In5P2Sb3 (space group Cm), neutral P vacancy (site 2 of 2), 40-atom cell / HSE06 / computed energy separation between the highest filled and lowest empty states: 0.000 eV
trigonal Nb4W3C3N4 (space group P3m1, No. 156), substitutional As impurity at the N site (AsN) (site 4 of 4), with 8.33% arsenic / MS2 / density of electronic states g(E) within roughly 0.4 eV on either side of the Fermi level: 0.203 states/eV per atom